compound  space group  theory  birefringence at 589 nm, if that lies below the direct gap  refractive index at 589 nm, if that lies below the direct gap
Rb2O2  No. 71  r²SCAN+rVV10 with independent particles and HSE06's gap, at 589 nm  0.132  1.64
K2O  No. 62  r²SCAN with independent particles and HSE06's gap, at 589 nm  0.019  1.76
Zn2P2S6  C2/m  r²SCAN+rVV10 with independent particles and HSE06's gap, at 589 nm  0.393  2.61
Si6ICl2  C2/m  r²SCAN+rVV10 with independent particles and HSE06's gap, at 589 nm  0.209  2.92
GaAl2AsS3  No. 8  r²SCAN+rVV10 with independent particles and HSE06's gap, at 589 nm  0.064  2.54
CsSnCl3  No. 63  r²SCAN+rVV10 with independent particles and HSE06's gap, at 589 nm  0.298  2.11
TiGeO3  No. 148  r²SCAN with independent particles and HSE06's gap, at 589 nm  0.216  2.41
Rb2TeI2Cl4  No. 139  r²SCAN+rVV10 with independent particles and HSE06's gap, at 589 nm  0.779  2.47
TaNbO5  No. 139  r²SCAN with independent particles and HSE06's gap, at 589 nm  0.016  2.16
Cs6S3Br7  No. 3  r²SCAN+rVV10 with independent particles and HSE06's gap, at 589 nm  0.334  1.97
ordered Mg0.5Cd0.5SiSe3  No. 5  r²SCAN with independent particles and HSE06's gap, at 589 nm  0.100  2.46
claudetite II (As2O3)  P21/c  r²SCAN with independent particles and HSE06's gap, at 589 nm  0.068  1.94